DFT results

With PBEsol, we obtain for CaTl2Br4 in C2/m a cell volume per atom of 33.2 Å³/atom. Calculations on PdCuAl2 in Fm-3m with AM05 yield a cell volume per atom of 13.5 Å³/atom. Calculations on Ca3Sc4O9 in R-3 with r2SCAN yield a cell volume per atom of 13.0 Å³/atom. With PET-OMat-S (machine-learned potential), we obtain for CdHgZn2Se4 in P3m1 a cell volume per atom of 26.9 Å³/atom. Calculations on RuPt3 in Pm-3m with PET-OMAD-S (machine-learned potential) yield a cell volume per atom of 14.6 Å³/atom. With PBEsol, we obtain for L21 Ru2MnGa (remark: not the ground state) a cell volume per atom of 12.9 Å³/atom. With HSE12s, we obtain for Nb2PdSi2 in Immm (-0.75% uniaxial strain along [100]) a cell volume per atom of 15.0 Å³/atom. Calculations on SnPt2SSe5 in P3m1 with rVV10 yield a cell volume per atom of 22.9 Å³/atom. With LDA, we obtain for Pb2Zn2SSe3 in Pm (remark: doubtful: it relaxed to a cell whose proportions differ from the given one's by over 8%) a cell volume per atom of 22.1 Å³/atom. Calculations on Zr2PdGa in P4/mmm with SevenNet-l3i5 (machine-learned potential) (remark: doubtful: it relaxed to a cell whose proportions differ from the given one's by over 8%) yield a cell volume per atom of 18.8 Å³/atom. Calculations on CsNdS2 in P63/mmc (at 1 GPa) with PET-OMat-S (machine-learned potential) yield a cell volume per atom of 30.8 Å³/atom. Calculations on CuGa3Bi2Se2 in P-4m2 with PET-OMat-S (machine-learned potential) yield a cell volume per atom of 28.0 Å³/atom. With vdW-DF3-opt1, we obtain for Ir2Bi2SeS in P21 a cell volume per atom of 20.4 Å³/atom. Calculations on WRh4 in I4/mmm with HSE06 yield a cell volume per atom of 14.0 Å³/atom. With HSE06, we obtain for Ge7Si in Cm a cell volume per atom of 22.6 Å³/atom. Calculations on MgYZr2C in P4/mmm with LDA yield a cell volume per atom of 20.0 Å³/atom.